Calculated properties

crystal & symmetry & case & method & remark & result & measured \\
\hline
AgCuAl(100) surface & Imm2, orthorhombic & 7.6 Å film & DFT-PBEsol & - & workfunction 4.24 eV & - \\
zircon-type BTaO4 & - & - & DFT-PBEsol & - & calculated maximum gap around the Fermi energy 3.521 eV; calculated ε(lowest unoccupied) − ε(highest occupied) 3.521 eV & - \\
GaAlO3 & - & film, in (100) orientation,, about 12 Å thick (on the ordered crystal's own axes), with In for the outermost Al & BLYP & - & E_vac − E_CBM 4.16 eV & - \\
ordered MoS1.75Se0.25 & Pm, monoclinic & chromium substitutional on molybdenum (Cr_Mo) (site 3 of 4), 1 in 8 & GFN1-xTB (tight binding) & doubtful: it relaxed to a cell whose proportions differ from the given one's by over 8% & calculated maximum gap around the Fermi energy 0.385 eV; calculated ε(lowest unoccupied) − ε(highest occupied) 0.385 eV & - \\
TiBr3 & P-1 & - & SevenNet-0 (machine-learned potential) & doubtful: it includes the strain energy of another functional's geometry & enthalpy of formation -1.35 eV/atom & TiBr3 (trigonal, R-3): formation enthalpy -551.9 kJ/mol (298 K) \\
ordered In0.5Ga0.375Al0.125N & Pm, monoclinic & tin substitutional on gallium (Sn_Ga) (site 3 of 3), 1 in 6 & DFT-PBE & - & calculated maximum gap around the Fermi energy 0.299 eV; calculated ε(lowest unoccupied) − ε(highest occupied) 0.000 eV & - \\
CaGe2 (calcium digermanide) & P-3m1, trigonal & cadmium substitutional on calcium (Cd_Ca), 1 in 9 & DFT (LDA) & doubtful & ΔE_sub 2.13 eV & - \\
ordered HfSnSe0.5S3.5 & P1, triclinic & - & MACE-MPA-0 (machine-learned potential) & - & enthalpy of formation -0.80 eV/atom & - \\
B3 aluminum monophosphide(110) surface & - & 17.4 Å film & DFT-r2SCAN & - & ionization energy 5.96 eV & - \\
ordered InP0.8As0.2(11-20) surface & R3m, rhombohedral & 4.2 Å film & DFT-PBE & - & ionization energy 5.34 eV & - \\
In2S3 (indium sulphide) & R-3m, rhombohedral & two-dimensional structure, 2 layers & r2SCAN+D3(BJ) & - & ionization energy 7.09 eV & - \\
cuprostibite (dicopper antimonide) & - & - & DFT-PBE & - & cell length a 4.031 Å; c-axis lattice parameter 6.153 Å & a = 4, c = 6.092 Å (tetragonal) \\